Simulation summary

Formula  Method  Remark  Adatom migration barrier for hopping in the second most favourable direction [eV]  Activation energy for adatom exchange with a surface atom [eV]
adsorbed Ni monomer on compressively strained Cu(110) (3%, biaxial)  r2SCAN+rVV10  not checked against measurements  1.371  0.198